At the r2SCAN level, Ga2In8AsP3Sb6 in Pm shows a calculated band gap of 0.00 eV.